With r²SCAN+rVV10, we obtain for a neutral C interstitial (Cᵢ) in Al₂RuMo₅ (space group P4̄m2) (32-atom supercell, referenced to the pure elements) (remark: doubtful: a label or description may not fit the structure that was computed) a ΔE_f of 2.77 eV. Calculations on a neutral Al-on-As antisite (site 2 of 4) in Ga2Al3PAs4 (space group Imm2) (30-atom cell, from the pure elements) with DFT-r2SCAN yield a ΔE_f of 3.63 eV. With DFT (LDA), we obtain for a neutral O interstitial in MgCu6O8 (space group Fm-3m) (30-atom cell, from the pure elements) (remark: doubtful: it includes the strain energy of another functional's geometry) a ΔE_f of 0.59 eV. Calculations on neutral antisite As on the Al sublattice (AsAl) (site 4 of 7) in Al₇P₆As (space group R3m) (56-atom supercell, referenced to the pure elements) with DFT-HSE06 (remark: doubtful: it includes the strain energy of another functional's geometry) yield a ΔE_f of 3.14 eV. With r²SCAN+SOC, we obtain for neutral antisite Cu on the Ag sublattice (CuAg) in Cu₄AgCa (space group F4̄3m) (24-atom supercell, referenced to the pure elements) (remark: doubtful: it includes the strain energy of another functional's geometry) a ΔE_f of 0.50 eV. Calculations on a neutral Sn vacancy (VSn) (site 2 of 3) in ordered Sn₀.₂₅Si₀.₇₅ (space group P3m1) (in the silicon-rich limit, using a cell of 36 atoms) with DFT-r2SCAN yield a ΔE_f of 3.39 eV. Calculations on neutral antisite In on the Sc sublattice (InSc) (site 2 of 4) in In₃Sc₄N₇ (space group Imm2) (28-atom supercell, referenced to the pure elements) with DFT-HSE06 (remark: doubtful: it includes the strain energy of another functional's geometry) yield a ΔE_f of 4.55 eV. With DFT-r2SCAN, we obtain for a neutral Ru vacancy (VRu) (11-fold site) in Ru₆ZrP₄ (space group P6̄m2) (33-atom supercell, referenced to the pure elements) a ΔE_f of 1.51 eV. Calculations on a neutral H interstitial (Hᵢ) in NbZr₃C₄ (space group Cmmm) (32-atom supercell, referenced to the pure elements) with DFT (LDA) (remark: doubtful: it includes the strain energy of another functional's geometry) yield a ΔE_f of 0.61 eV. With DFT-PBEsol, we obtain for a neutral Ga vacancy (VGa) (site 3 of 5) in ordered Ga₂.₅Al₀.₅N₂As (space group Cm) (36-atom supercell, referenced to the pure elements) a ΔE_f of 2.50 eV. Calculations on a neutral Ni vacancy (VNi) (next to 3 P) in ordered LaNiAs₀.₅P₀.₅ (space group P6̄m2) (24-atom supercell, referenced to the pure elements) with vdW-DF-cx (remark: doubtful: it includes the strain energy of another functional's geometry) yield a ΔE_f of 1.01 eV. Calculations on a neutral Ti vacancy (site 2 of 3) in Ti4Pt3 (space group R-3) (28-atom cell, Ti-rich) with DFT-HSE06 (remark: doubtful: it includes the strain energy of another functional's geometry) yield a ΔE_f of 1.56 eV. With DFT-HSE06, we obtain for a neutral As-on-P antisite in CdSiAsP (space group I212121) (32-atom cell, from the pure elements) (remark: doubtful: it includes the strain energy of another functional's geometry) a ΔE_f of 0.11 eV. Calculations on a neutral Cu vacancy (VCu) in Cu₂Ag (space group I4/mmm) (in the copper-rich limit, using a cell of 27 atoms) with AM05 (remark: doubtful: it includes the strain energy of another functional's geometry) yield a ΔE_f of 0.99 eV. Calculations on a neutral Pt vacancy (next to 5 Fe and 8 Pt) in FePtNi (space group P4mm) (24-atom cell, from the pure elements) with DFT-r2SCAN yield a ΔE_f of 1.52 eV. Calculations on a neutral Al vacancy (VAl) in AlGaNAs (space group P222₁) (32-atom supercell, referenced to the pure elements) with PET-MAD-S 1.6 (machine-learned potential) yield a ΔE_f of 2.39 eV. With DFT-r2SCAN, we obtain for a neutral N vacancy in ScZr2InN (space group P4/mmm) (30-atom cell, from the pure elements) a ΔE_f of 4.19 eV. Calculations on a neutral Li interstitial in PuO2 (space group Fm-3m) (24-atom cell, O-rich) with MACE-MPA-0 (machine-learned potential) yield a ΔE_f of -0.01 eV. Calculations on a neutral W vacancy (VW) (next to 4 Ta and 4 W) in W₃Ta₄ (space group I4/mmm) (in the tungsten-rich limit, using a cell of 35 atoms) with PET-MAD-S 1.6 (machine-learned potential) yield a ΔE_f of 3.27 eV. Calculations on a neutral In vacancy (VIn) (10-fold site) in In₂AgAu₂ (space group Pmmn) (30-atom supercell, referenced to the pure elements) with PET-OMat-S (machine-learned potential) yield a ΔE_f of 1.00 eV. With PET-MAD-S 1.6 (machine-learned potential), we obtain for a neutral Se vacancy (VSe) (site 5 of 8) in ordered Sn₀.₁₂₅Ge₀.₈₇₅Se (space group Pm) (32-atom supercell, referenced to the pure elements) (remark: doubtful: it includes the strain energy of another functional's geometry) a ΔE_f of 2.51 eV. Calculations on a neutral Ge vacancy in SnIn2GeP4 (space group Fmm2) (32-atom cell, from the pure elements) with DFT-HSE06 (remark: doubtful: it includes the strain energy of another functional's geometry) yield a ΔE_f of 0.99 eV. Calculations on neutral antisite Zr on the Hf sublattice (ZrHf) in ordered Hf₀.₅Zr₀.₅OSe (space group Pmm2) (24-atom supercell, referenced to the pure elements) with rev-vdW-DF2 (remark: doubtful: it includes the strain energy of another functional's geometry) yield a ΔE_f of 0.37 eV. Calculations on a neutral Sn vacancy (VSn) in SnSCNF (space group Pnma) (40-atom supercell, referenced to the pure elements) with PET-OMat-S (machine-learned potential) (remark: doubtful: it includes the strain energy of another functional's geometry) yield a ΔE_f of 3.34 eV. Calculations on a neutral O vacancy (VO) (next to 1 Ni and 2 Pt) in Pt₃NiCaO₈ (space group R3̄m) (26-atom supercell, referenced to the pure elements) with DFT-HSE06 yield a ΔE_f of 2.72 eV. With DFT-HSE06, we obtain for a neutral V vacancy (next to 4 Mo and 4 V) in V3Mo (space group Fm-3m) (32-atom cell, V-rich) (remark: doubtful: it includes the strain energy of another functional's geometry) a ΔE_f of 2.85 eV. With rSCAN, we obtain for neutral antisite Hf on the Al sublattice (HfAl) (12-fold site) in Al₅CoHf (space group P4/mmm) (28-atom supercell, referenced to the pure elements) (remark: doubtful: it includes the strain energy of another functional's geometry) a ΔE_f of 0.92 eV. With DFT-PBEsol, we obtain for a neutral H interstitial (Hᵢ) in Au₃NiKC₆N₆ (space group P312) (34-atom supercell, referenced to the pure elements) a ΔE_f of 0.49 eV. Calculations on neutral antisite Te on the Be sublattice (TeBe) in Cd₃BeMg₂Te₆ (space group P3m1) (48-atom supercell, referenced to the pure elements) with DFT-PBEsol yield a ΔE_f of 1.19 eV. With r²SCAN+SOC, we obtain for a neutral Pt vacancy (VPt) in ZnPt₂Y (space group P4/mmm) (32-atom supercell, referenced to the pure elements) a ΔE_f of 1.66 eV. With r²SCAN+D3(BJ)-ATM+SOC, we obtain for neutral antisite Mo on the Hf sublattice (MoHf) in Mo₄HfSc (space group F4̄3m) (24-atom supercell, referenced to the pure elements) a ΔE_f of 1.14 eV. Calculations on neutral antisite Cr on the Al sublattice (CrAl) (next to 11 Al and 1 Cr) in Al₈Cr (space group I4/mmm) (in the chromium-rich limit, using a cell of 27 atoms) with DFT-r2SCAN yield a ΔE_f of -0.30 eV.